Calculated properties

1. Zr3Ta4C7 in P1, no. 1, neutral Ta vacancy (VTa) (site 3 of 4), 42-site supercell, all Δμ = 0 relative to the elemental phases: r2SCAN+SOC (remark: doubtful: it includes the strain energy of another functional's geometry) formation energy 5.48 eV
2. hexagonal Fe3Sn: MN15-L density of electronic states g(E) within roughly 0.4 eV on either side of the Fermi level 0.562 states/eV per atom, electron spin polarization in an energy window around EF -47.96 %, largest on-site spin moment 2.916 μ_B [experiment: ordered moment = 2.27 μB (D0_19, for Fe, 77 K)]
3. La5RuSn2 in Pbam, no. 55: HSE12s density of electronic states g(E) within roughly 0.4 eV on either side of the Fermi level 0.729 states/eV per atom
4. Cs3AuGe4 in Pmmn, no. 59, (100) facet, 14.2 Å slab: r2SCAN+D3(BJ) (remark: doubtful: it includes the strain energy of another functional's geometry) γ_surf 0.36 J m-2
5. LN-type zinc metatitanate: HSE06 computed largest eigenvalue gap in the neighborhood of the Fermi level 4.643 eV, computed ε(lowest unoccupied) − ε(highest occupied) 4.643 eV [experiment: ZnTiO3 (R-3): band gap = 3.1 eV]
6. Ag2SiTe3 in P21/c, no. 14: HSE06 computed largest eigenvalue gap in the neighborhood of the Fermi level 1.030 eV, computed ε(lowest unoccupied) − ε(highest occupied) 1.030 eV
7. IrSiTe in P21/c, no. 14, (001) facet, 5.8 Å slab: HLE17 (remark: doubtful) electron work function 5.70 eV
8. CdHg2Zn3S6 in P3m1, no. 156, substitutional In on the Zn site (InZn) (site 1 of 3), 1-in-12 replacement: r2SCAN (remark: doubtful) substitutional energy 1.10 eV
9. osmium tetrachloride in Cmmm, no. 65, substitutional vanadium on the Os site, 1-in-6 replacement: HSE06+D3(BJ) (remark: doubtful: it includes the strain energy of another functional's geometry) substitutional energy -3.89 eV
10. Ti3SiC, (001) slab, film thickness ~12 Å, plane indexed on the ordered lattice: PBEsol density of electronic states g(E) within roughly 0.2 eV on either side of the Fermi level 0.855 states/eV per atom
11. Li2InSbSe4 in I-4m2, no. 119, (100) facet, 11.1 Å slab: r2SCAN CBM depth below vacuum 4.60 eV
12. kesterite copper zinc germanium sulfide in I-4, no. 82, substitutional B on the Ge site (BGe), 1-in-4 replacement: LDA (remark: doubtful) net spin magnetic moment per cell 0.137 μ_B, largest on-site spin moment 0.014 μ_B